DFT results

According to sX-LDA, MgCs<sub>2</sub>H<sub>4</sub> (space group No. 139) has a calculated bandgap of 3.5 eV.
According to LDA, WLiRbO<sub>4</sub> (space group No. 82) ([001] axis strained uniaxially by -3.6%) has a lowest q = 0 optical phonon frequency ν<sub>opt</sub> (minus sign if imaginary) of 89.77 cm⁻¹.